Relaxed structures from a DFT study of an O vacancy holding one H in amorphous Ga-Zn oxide (Ga:Zn = 2:1)

They can include metastable forms and reference structures, such as a clean host or a free molecule. Learned potentials proposed many of the starting structures, and made any amorphous part.

A periodic cell (Ga48HO95Zn24, net moment 1 μB), relaxed in r2SCAN:
168
Lattice="12.7882 0 0 0 12.7882 0 0 0 12.7882" pbc="T T T"
O 12.446 1.522 0.128
O 8.858 6.272 0.105
Ga 2.322 7.675 0.124
O 8.482 10.544 0.108
Ga 5.669 3.462 0.196
O 5.974 5.328 0.338
Zn 5.124 9.088 0.52
O 7.063 2.34 0.615
O 0.976 6.447 0.575
Zn 7.135 6.993 0.618
O 11.136 11.903 0.669
O 3.717 0.694 0.789
O 4.077 7.446 1.042
Ga 0.018 12.701 0.959
Ga 11.897 3.107 1.123
Zn 1.991 4.718 1.242
O 1.569 9.019 1.227
O 10.968 9.014 1.226
Ga 4.282 11.802 1.336
O 7.955 0.03 1.4
O 5.756 10.695 1.53
Zn 9.921 0.278 1.62
Zn 12.606 8.051 1.588
Ga 7.545 11.003 1.621
Ga 9.586 5.797 1.696
O 4.926 3.317 1.919
O 0.781 3.42 1.892
O 10.856 4.515 1.887
O 10.503 2.056 1.982
Ga 6.998 1.395 2.224
Ga 3.972 1.785 2.287
O 7.471 7.854 2.323
O 8.257 4.682 2.418
Zn 6.371 4.569 2.523
Zn 9.466 8.841 2.571
O 5.401 0.604 2.73
O 2.61 5.686 2.804
Ga 4.03 6.83 2.815
O 3.186 11.426 2.768
O 0.386 12.639 2.774
Ga 9.497 3.334 2.852
Zn 2.444 9.515 2.853
O 10.006 7.006 2.995
O 8.368 10.349 3.119
O 5.508 5.985 3.426
O 7.941 2.285 3.512
O 0.218 7.359 3.475
O 10.203 12.431 3.477
O 2.752 1.99 3.622
O 3.848 8.491 3.612
Zn 0.911 3.019 3.751
Ga 1.81 12.025 3.838
Ga 6.899 7.171 3.892
Ga 11.82 0.145 4.068
Ga 1.418 6.082 4.153
Ga 11.323 7.374 4.21
O 1.285 10.265 4.196
O 10.888 9.196 4.329
Ga 8.922 11.512 4.437
Zn 5.563 12.443 4.398
O 12.304 1.851 4.486
O 9.851 3.632 4.721
O 7.492 12.685 4.681
O 0.465 4.654 4.79
Ga 12.464 10.037 4.984
O 7.726 6.008 5.088
Ga 8.206 1.514 5.198
Ga 4.608 9.033 5.187
O 5.174 10.799 5.253
Ga 3.121 1.629 5.426
Ga 9.307 5.253 5.438
O 2.756 6.443 5.411
O 6.08 7.963 5.369
O 1.974 0.143 5.457
O 12.254 11.827 5.501
O 4.876 1.101 5.634
Ga 11.062 2.479 5.638
O 10.899 6.196 5.559
O 9.837 1.118 5.965
Zn 3.506 4.831 6.057
O 9.423 11.065 6.121
O 2.694 3.15 6.329
Ga 12.342 5.24 6.399
O 12.309 8.911 6.421
Zn 10.301 9.356 6.461
Zn 6.428 6.342 6.561
H 0.628 6.504 6.582
O 7.405 2.416 6.662
O 3.553 8.97 6.736
O 11.793 3.479 6.948
Zn 2.2 7.397 7.008
Ga 5.562 11.161 7.01
Ga 0.764 12.691 6.971
Ga 5.911 1.378 7.139
O 5.038 5.128 7.18
O 9.017 5.034 7.284
Ga 10.341 12.347 7.263
O 11.933 0.747 7.447
O 9.272 8.008 7.426
O 6.62 12.512 7.584
O 6.216 9.654 7.781
O 1.116 11.047 7.786
O 3.92 11.625 7.769
Ga 8.39 3.436 7.967
Ga 2.747 10.171 7.974
O 1.956 0.991 8.08
Ga 12.64 9.61 8.089
O 11.072 10.759 8.095
Zn 2.033 2.94 8.179
O 11.649 5.844 8.221
Ga 7.737 8.707 8.193
Ga 9.934 6.437 8.262
Zn 4.921 8.286 8.321
O 6.676 7.174 8.398
O 1.491 8.628 8.484
O 4.798 1.713 8.555
Ga 11.728 2.288 8.552
O 3.458 6.963 8.652
Ga 3.532 0.356 8.773
O 9.826 2.602 8.813
O 9.288 12.59 8.802
Ga 4.364 5.346 8.886
Ga 0.482 5.238 8.954
O 7.165 3.809 9.233
O 0.317 3.387 9.338
O 11.511 8.637 9.3
Zn 7.414 11.917 9.309
O 3.134 4.062 9.381
O 8.386 9.943 9.453
O 3.718 9.582 9.616
Zn 7.183 5.705 9.731
Ga 10.273 10.02 9.665
Ga 9.201 1.248 9.923
O 9.052 6.314 9.899
Zn 6.045 2.392 9.956
Ga 2.535 8.018 9.997
O 11.914 1.302 10.188
O 7.337 0.975 10.333
O 5.361 5.591 10.422
O 0.897 6.243 10.428
O 3.636 12.458 10.477
Zn 12.528 8.058 10.731
Ga 4.506 10.849 10.802
O 6.342 10.91 10.774
Ga 3.238 3.489 11.124
O 11.012 10.882 11.105
Ga 0.156 2.408 11.23
O 1.992 2.185 11.305
O 1.392 8.78 11.379
O 9.447 8.817 11.416
Ga 7.658 9.632 11.414
O 4.918 2.783 11.478
Ga 9.708 7.016 11.476
O 3.47 7.377 11.47
Zn 11.207 12.774 11.46
O 9.614 1.058 11.69
O 11.472 6.899 11.893
Zn 2.637 0.5 11.957
Ga 0.017 5.659 11.982
O 12.311 3.938 12.141
Ga 4.584 6.042 12.076
O 6.502 8.355 12.144
Zn 7.807 0.951 12.273
O 3.221 4.742 12.483
Zn 1.773 10.321 12.476
O 3.835 10.551 12.574
O 1.243 12.075 12.575
Ga 10.378 10.188 12.727

A periodic cell (Ga48HO95Zn24, net moment 1 μB), relaxed in HSE06:
168
Lattice="12.7882 0 0 0 12.7882 0 0 0 12.7882" pbc="T T T"
O 12.446 1.514 0.123
O 8.854 6.268 0.104
Ga 2.315 7.664 0.122
O 8.479 10.548 0.113
Ga 5.666 3.467 0.2
O 5.96 5.33 0.332
Zn 5.121 9.091 0.514
O 7.057 2.346 0.618
O 0.972 6.439 0.564
Zn 7.133 6.993 0.618
O 11.14 11.909 0.673
O 3.727 0.689 0.795
Ga 0.02 12.7 0.962
Ga 11.888 3.1 1.116
O 4.061 7.463 1.051
O 1.569 9.012 1.223
O 10.972 9.034 1.224
Zn 1.981 4.73 1.253
Ga 4.276 11.795 1.336
O 7.957 0.035 1.398
O 5.757 10.704 1.526
Zn 9.923 0.272 1.639
Zn 12.605 8.064 1.598
Ga 7.543 11.012 1.621
Ga 9.571 5.788 1.694
O 4.933 3.307 1.92
O 0.766 3.421 1.883
O 10.834 4.503 1.868
O 10.501 2.056 1.979
Ga 7 1.396 2.22
Ga 3.982 1.777 2.291
O 7.478 7.841 2.332
O 8.25 4.675 2.424
Zn 6.362 4.56 2.543
Zn 9.466 8.84 2.564
O 5.411 0.609 2.737
Ga 9.496 3.331 2.847
O 2.602 5.699 2.814
Ga 4.022 6.836 2.813
O 3.177 11.426 2.763
O 0.387 12.642 2.774
Zn 2.445 9.514 2.851
O 10.022 7.007 2.968
O 8.374 10.36 3.112
O 5.501 5.992 3.417
O 7.945 2.276 3.51
O 0.21 7.353 3.481
O 10.21 12.432 3.49
O 2.762 1.996 3.617
O 3.836 8.486 3.628
Zn 0.9 3.019 3.739
Ga 1.802 12.016 3.838
Ga 6.894 7.164 3.892
Ga 11.828 0.144 4.072
Ga 1.412 6.087 4.167
Ga 11.315 7.365 4.204
O 1.272 10.261 4.181
O 10.894 9.182 4.344
Ga 8.928 11.51 4.438
Zn 5.578 12.446 4.407
O 12.297 1.85 4.484
O 9.845 3.628 4.715
O 7.505 12.683 4.689
O 0.463 4.653 4.787
Ga 12.464 10.033 4.986
O 7.722 6.004 5.085
Ga 8.213 1.512 5.195
Ga 4.614 9.034 5.188
O 5.179 10.796 5.258
O 1.974 0.144 5.447
Ga 3.123 1.626 5.416
Ga 9.297 5.242 5.436
O 2.737 6.434 5.43
O 6.077 7.959 5.362
O 10.885 6.183 5.542
O 12.274 11.825 5.492
O 4.873 1.097 5.636
Ga 11.058 2.482 5.632
O 9.839 1.124 5.967
Zn 3.51 4.824 6.055
O 9.445 11.068 6.116
O 2.705 3.141 6.324
Ga 12.329 5.236 6.384
O 12.318 8.931 6.435
Zn 10.309 9.354 6.472
Zn 6.428 6.344 6.562
H 0.599 6.508 6.565
O 7.404 2.406 6.659
O 3.569 8.976 6.743
O 11.787 3.479 6.941
Zn 2.21 7.399 7.025
Ga 5.564 11.15 7.013
Ga 0.771 12.692 6.968
Ga 5.911 1.368 7.133
O 5.029 5.142 7.187
O 9.005 5.026 7.279
Ga 10.342 12.35 7.266
O 11.938 0.744 7.441
O 9.278 8.006 7.439
O 6.612 12.505 7.582
O 6.236 9.652 7.775
O 1.128 11.055 7.789
O 3.928 11.619 7.776
Ga 8.386 3.427 7.961
Ga 2.752 10.171 7.973
O 1.967 0.986 8.074
Ga 12.65 9.631 8.096
O 11.075 10.771 8.1
Zn 2.039 2.938 8.174
O 11.633 5.841 8.211
Ga 7.748 8.704 8.206
Ga 9.918 6.422 8.26
Zn 4.934 8.292 8.321
O 6.684 7.177 8.399
Ga 11.726 2.283 8.546
O 1.506 8.646 8.494
O 4.808 1.699 8.552
O 3.464 6.976 8.666
Ga 3.537 0.351 8.77
O 9.823 2.597 8.8
O 9.288 12.596 8.799
Ga 4.353 5.351 8.888
Ga 0.454 5.23 8.951
O 7.17 3.801 9.23
O 0.313 3.382 9.323
O 11.537 8.677 9.315
Zn 7.418 11.924 9.307
O 3.14 4.057 9.384
O 8.398 9.933 9.463
O 3.734 9.594 9.62
Zn 7.184 5.695 9.726
Ga 10.283 10.036 9.667
Ga 9.198 1.254 9.916
O 9.053 6.315 9.902
Zn 6.042 2.389 9.957
Ga 2.566 8.05 10.003
O 11.915 1.306 10.182
O 7.343 0.98 10.333
O 5.358 5.591 10.414
O 0.866 6.215 10.431
O 3.64 12.461 10.475
Zn 12.548 8.019 10.712
Ga 4.517 10.863 10.804
O 6.348 10.906 10.768
Ga 3.234 3.486 11.126
O 10.984 10.903 11.113
Ga 0.152 2.404 11.227
O 1.987 2.187 11.309
O 1.405 8.771 11.377
O 9.442 8.816 11.432
Ga 7.664 9.636 11.422
Zn 11.2 0.004 11.473
O 4.918 2.797 11.481
Ga 9.703 7.019 11.48
O 3.469 7.366 11.476
O 9.617 1.089 11.677
O 11.464 6.894 11.886
Zn 2.636 0.501 11.963
Ga 12.784 5.648 11.987
O 12.302 3.926 12.137
Ga 4.575 6.024 12.063
O 6.508 8.366 12.153
Zn 7.82 0.978 12.272
O 3.218 4.736 12.483
Zn 1.778 10.316 12.478
O 3.842 10.558 12.568
O 1.249 12.069 12.59
Ga 10.372 10.197 12.728

A periodic cell (Ga48HO95Zn24, charge -1), relaxed in r2SCAN:
168
Lattice="12.7882 0 0 0 12.7882 0 0 0 12.7882" pbc="T T T"
O 12.435 1.5 0.084
O 8.862 6.26 0.081
Ga 2.311 7.663 0.12
O 8.48 10.554 0.117
Ga 5.684 3.462 0.208
O 5.987 5.323 0.382
Zn 5.114 9.073 0.532
O 7.081 2.338 0.609
O 0.973 6.425 0.559
Zn 7.155 6.997 0.626
O 11.137 11.907 0.689
O 3.706 0.686 0.796
Ga 0.021 12.701 0.961
Ga 11.9 3.086 1.102
O 4.069 7.426 1.062
O 1.567 9.007 1.226
O 10.984 9.042 1.212
Zn 1.961 4.75 1.294
Ga 4.275 11.792 1.345
O 7.944 0.026 1.399
O 5.75 10.683 1.543
Zn 9.907 0.266 1.629
Zn 12.592 8.026 1.57
Ga 7.537 10.997 1.628
Ga 9.601 5.787 1.67
O 4.959 3.288 1.938
O 0.789 3.376 1.868
O 10.861 4.496 1.879
O 10.501 2.043 1.967
Ga 6.983 1.395 2.216
Ga 3.971 1.775 2.291
O 7.456 7.852 2.335
O 8.27 4.683 2.411
Zn 6.38 4.584 2.53
Zn 9.499 8.868 2.572
O 5.397 0.581 2.725
Ga 9.499 3.324 2.84
Ga 3.997 6.814 2.837
O 3.173 11.412 2.772
O 0.388 12.644 2.776
O 2.56 5.703 2.877
O 10.032 7.027 2.926
Zn 2.421 9.497 2.863
O 8.369 10.351 3.124
O 5.483 5.976 3.434
O 0.2 7.348 3.434
O 7.93 2.284 3.497
O 10.202 12.426 3.481
O 2.755 1.981 3.625
O 3.832 8.482 3.624
Zn 0.915 3.028 3.742
Ga 1.805 12.02 3.847
Ga 6.875 7.163 3.895
Ga 11.819 0.149 4.069
Ga 11.318 7.356 4.193
O 1.268 10.263 4.199
Ga 1.387 6.128 4.276
O 10.882 9.185 4.316
Ga 8.921 11.513 4.446
Zn 5.577 12.43 4.4
O 12.295 1.857 4.47
O 9.814 3.585 4.72
O 7.502 12.696 4.679
O 0.483 4.608 4.806
Ga 12.444 10.039 4.985
O 7.676 5.955 5.069
Ga 8.22 1.53 5.188
Ga 4.594 9.013 5.201
O 5.2 10.781 5.241
Ga 3.131 1.621 5.428
Ga 9.258 5.21 5.428
O 6.083 7.955 5.379
O 1.976 0.14 5.464
O 10.816 6.168 5.498
O 2.757 6.445 5.518
O 12.249 11.834 5.501
O 4.888 1.091 5.624
Ga 11.074 2.481 5.646
O 9.845 1.111 5.961
H 0.377 6.743 6.011
Zn 3.512 4.823 6.108
O 9.429 11.07 6.128
O 2.739 3.122 6.363
Ga 12.332 5.311 6.368
O 12.259 8.953 6.441
Zn 10.286 9.361 6.466
Zn 6.426 6.327 6.572
O 7.406 2.41 6.662
O 3.636 8.979 6.772
O 11.75 3.526 6.941
Ga 5.548 11.133 7.01
Ga 0.773 12.699 6.989
Ga 5.918 1.357 7.133
O 5.06 5.109 7.225
Zn 1.955 6.982 7.247
O 8.987 5.034 7.281
Ga 10.356 12.372 7.257
O 11.951 0.791 7.429
O 9.27 8.013 7.424
O 6.616 12.49 7.573
O 6.243 9.663 7.815
O 1.131 11.041 7.782
O 3.912 11.618 7.763
Ga 2.749 10.125 7.941
Ga 8.38 3.435 7.972
O 1.96 0.986 8.104
Ga 12.651 9.626 8.098
O 11.098 10.814 8.112
Zn 2.054 2.946 8.205
O 11.687 5.926 8.151
Ga 9.951 6.431 8.232
Zn 4.923 8.273 8.248
Ga 7.75 8.701 8.218
O 6.698 7.163 8.404
Ga 11.748 2.36 8.532
O 1.493 8.593 8.478
O 4.813 1.694 8.554
O 3.526 6.974 8.724
Ga 3.54 0.34 8.775
O 9.825 2.617 8.806
Ga 0.671 5.332 8.791
O 9.283 12.607 8.786
Ga 4.402 5.346 8.936
O 0.352 3.453 9.305
O 7.166 3.803 9.252
O 11.519 8.691 9.32
Zn 7.415 11.912 9.298
O 3.19 4.041 9.417
O 8.402 9.956 9.464
O 3.7 9.611 9.628
Zn 7.207 5.706 9.743
Ga 10.288 10.078 9.663
Ga 9.209 1.258 9.913
O 9.08 6.32 9.884
Zn 6.038 2.385 9.963
Ga 2.579 8.048 10.01
O 11.912 1.347 10.157
O 7.34 0.968 10.328
O 0.898 6.225 10.417
O 5.4 5.578 10.479
O 3.654 12.472 10.491
Zn 12.565 7.993 10.672
Ga 4.506 10.852 10.808
O 6.345 10.912 10.784
O 10.98 10.95 11.112
Ga 0.169 2.451 11.178
Ga 3.252 3.494 11.163
O 1.995 2.195 11.317
O 1.399 8.771 11.38
O 9.45 8.827 11.433
Ga 7.662 9.638 11.424
Zn 11.227 0.052 11.483
O 4.926 2.767 11.503
Ga 9.726 7.029 11.465
O 3.489 7.383 11.494
O 9.614 1.094 11.684
Ga 0.02 5.641 11.942
O 11.483 6.9 11.895
Zn 2.63 0.502 11.959
O 12.297 3.929 12.136
Ga 4.593 6.046 12.119
O 6.509 8.361 12.163
Zn 7.81 0.944 12.264
O 3.238 4.737 12.532
Zn 1.772 10.309 12.479
O 3.836 10.547 12.583
O 1.249 12.065 12.583
Ga 10.381 10.208 12.72

A periodic cell (Ga48HO95Zn24, charge -1), relaxed in HSE06:
168
Lattice="12.7882 0 0 0 12.7882 0 0 0 12.7882" pbc="T T T"
O 12.438 1.497 0.085
O 8.858 6.254 0.083
Ga 2.305 7.654 0.116
O 8.476 10.561 0.119
Ga 5.679 3.466 0.209
O 5.975 5.324 0.374
Zn 5.109 9.078 0.523
O 7.073 2.343 0.61
O 0.969 6.42 0.551
Zn 7.154 6.999 0.628
O 11.141 11.916 0.687
O 3.717 0.681 0.802
Ga 0.023 12.7 0.962
Ga 11.892 3.082 1.098
O 4.056 7.439 1.066
O 1.57 9.001 1.221
O 10.991 9.067 1.213
Zn 1.955 4.759 1.301
Ga 4.27 11.787 1.345
O 7.947 0.031 1.397
O 5.751 10.693 1.538
Zn 9.911 0.262 1.644
Zn 12.593 8.043 1.583
Ga 7.536 11.006 1.628
Ga 9.587 5.781 1.673
O 4.964 3.28 1.936
O 0.773 3.386 1.866
O 10.839 4.485 1.864
O 10.499 2.044 1.965
Ga 6.987 1.396 2.211
Ga 3.982 1.768 2.295
O 7.472 7.836 2.346
O 8.264 4.679 2.42
Zn 6.372 4.579 2.539
Zn 9.51 8.87 2.573
O 5.408 0.587 2.731
Ga 9.498 3.322 2.835
Ga 3.994 6.823 2.833
O 3.166 11.414 2.768
O 0.39 12.647 2.774
O 2.56 5.713 2.883
O 10.06 7.029 2.9
Zn 2.424 9.497 2.861
O 8.378 10.362 3.116
O 5.48 5.984 3.423
O 0.199 7.344 3.439
O 7.935 2.276 3.494
O 10.212 12.426 3.491
O 2.766 1.99 3.62
O 3.827 8.48 3.635
Zn 0.904 3.031 3.736
Ga 1.797 12.011 3.846
Ga 6.875 7.155 3.897
Ga 11.828 0.147 4.071
Ga 11.318 7.343 4.192
O 1.256 10.261 4.183
Ga 1.384 6.129 4.279
O 10.89 9.169 4.332
Ga 8.928 11.514 4.446
Zn 5.593 12.437 4.41
O 12.288 1.855 4.469
O 9.807 3.579 4.718
O 7.517 12.697 4.686
O 0.481 4.614 4.806
Ga 12.447 10.035 4.988
O 7.672 5.949 5.069
Ga 8.227 1.531 5.186
Ga 4.606 9.018 5.197
O 5.212 10.781 5.243
Ga 3.132 1.621 5.418
Ga 9.248 5.198 5.428
O 6.083 7.951 5.372
O 1.977 0.143 5.454
O 10.803 6.153 5.484
O 2.732 6.443 5.534
O 12.27 11.831 5.49
O 4.884 1.09 5.626
Ga 11.071 2.482 5.641
O 9.848 1.116 5.963
H 0.338 6.754 6.007
Zn 3.509 4.824 6.106
O 9.451 11.072 6.119
O 2.743 3.118 6.353
Ga 12.32 5.307 6.362
O 12.268 8.97 6.453
Zn 10.294 9.357 6.476
Zn 6.423 6.327 6.572
O 7.407 2.399 6.66
O 3.665 9.001 6.776
O 11.749 3.519 6.936
Ga 5.545 11.12 7.013
Ga 0.781 12.699 6.987
Ga 5.918 1.346 7.128
O 5.048 5.122 7.229
O 8.978 5.025 7.278
Zn 1.931 6.967 7.266
Ga 10.357 12.373 7.259
O 11.956 0.783 7.427
O 9.275 8.01 7.437
O 6.606 12.482 7.57
O 6.263 9.663 7.814
O 1.142 11.048 7.784
O 3.918 11.614 7.77
Ga 2.754 10.125 7.941
Ga 8.377 3.425 7.968
O 1.97 0.981 8.098
O 11.667 5.913 8.146
Ga 12.661 9.643 8.105
O 11.1 10.822 8.113
Zn 2.06 2.943 8.196
Ga 9.936 6.417 8.234
Zn 4.931 8.278 8.246
Ga 7.758 8.697 8.228
O 6.702 7.165 8.401
Ga 11.747 2.35 8.527
O 1.507 8.609 8.483
O 4.821 1.681 8.55
O 3.526 6.985 8.732
Ga 3.544 0.336 8.772
O 9.822 2.607 8.794
Ga 0.641 5.321 8.805
O 9.283 12.607 8.783
Ga 4.385 5.354 8.936
O 7.172 3.795 9.249
O 0.348 3.443 9.293
O 11.544 8.728 9.337
Zn 7.417 11.912 9.293
O 3.189 4.039 9.418
O 8.414 9.943 9.475
O 3.712 9.623 9.632
Zn 7.204 5.696 9.735
Ga 10.296 10.094 9.661
Ga 9.204 1.259 9.904
O 9.077 6.322 9.888
Zn 6.035 2.381 9.962
Ga 2.601 8.072 10.012
O 11.916 1.349 10.154
O 7.345 0.971 10.326
O 0.866 6.2 10.428
O 5.393 5.577 10.469
O 3.657 12.476 10.489
Zn 12.577 7.971 10.665
Ga 4.515 10.865 10.807
O 6.349 10.906 10.777
O 10.954 10.964 11.118
Ga 0.166 2.448 11.177
Ga 3.247 3.493 11.161
O 1.99 2.198 11.322
O 1.41 8.763 11.378
Ga 7.666 9.641 11.431
Zn 11.22 0.065 11.492
O 4.926 2.78 11.503
Ga 9.718 7.029 11.471
O 3.487 7.373 11.497
O 9.441 8.824 11.454
O 9.616 1.118 11.669
O 11.473 6.899 11.892
Zn 2.63 0.503 11.963
Ga 12.784 5.635 11.954
O 12.288 3.92 12.135
Ga 4.586 6.032 12.105
O 6.513 8.37 12.171
Zn 7.822 0.968 12.262
O 3.237 4.732 12.529
Zn 1.778 10.305 12.479
O 3.843 10.555 12.577
O 1.254 12.061 12.594
Ga 10.372 10.215 12.72
